Computed values

Q: What does r2SCAN + transition-state theory with r2SCAN vibrations give for V_Zr-V_Al divacancy in AlZr (Cmcm) (remark: this method missed its lab check on diffusion in compounds; a lower path may exist; uses lower magnetic states in which it wasn't relaxed)?
A: The lg D of the migrating defect in the [010] direction (b axis), D in cm² s⁻¹, 300 °C is -20.0.

Q: What does PBEsol + transition-state theory with r2SCAN vibrations give for Lu_Si–V_Si defect complex in LuSi (Cmcm) (remark: the same calculation in r2SCAN missed its lab check on diffusion in compounds; a lower path may exist)?
A: The lg D of the migrating defect in the [010] direction (b axis), D in cm² s⁻¹, 300 °C is -34.5.

Task: estimate the r2SCAN + transition-state theory with r2SCAN vibrations result for a surface Ti vacancy on Si/Ti-terminated TiSi(010) (FeB structure) (bulk-truncated surface) (remark: this method missed its lab check on pure metals' adatoms; may include the magnetism of the slab's underside; uses lower magnetic states in which it wasn't relaxed; this ideal face wouldn't be stable in equilibrium).
Answer: log10 of the defect diffusion coefficient along [001] in cm²/s at 300 °C -15.7, log10(δD_s / cm³ s⁻¹) at 100 °C along [001], stoichiometric crystal -37.8, log10(δD_s / cm³ s⁻¹) at 300 °C along [001], stoichiometric crystal -27.6 and log10(δD_s / cm³ s⁻¹) at 400 °C along [001], stoichiometric crystal -24.8

Q: What does r2SCAN + transition-state theory with r2SCAN vibrations give for Si on Mo's site paired with one Mo vacancy in Mo3Si (Pm-3n) (remark: this method missed its lab check on diffusion in compounds)?
A: The log10 of the defect diffusion coefficient in cm²/s at 300 °C is -17.6.